{"formula": "perovskite polymorph of KTaO₃", "case": "(001) film at -2% biaxial strain, space group P4mm, pseudocubic axes a ≤ b", "xc": "PBEsol", "remark": "not checked against measurements", "mean polar displacement of Ta along a [Å]": 0.000, "mean polar displacement of Ta along b [Å]": 0.000, "mean polar displacement of Ta along c [Å]": 0.134}